DFT results

wurtzite AsIn, [0001], [1-100] shear strain component = +6.75% by TM => strain energy 7.737 meV per atom, stress in shear 1.301 GPa
orthorhombic Al₇Cu₂Pt₅ (Cmmm, no. 65), (001) biaxial strain, ε = -2.4% by r²SCAN (remark: doubtful) => strain energy 10.05 meV per atom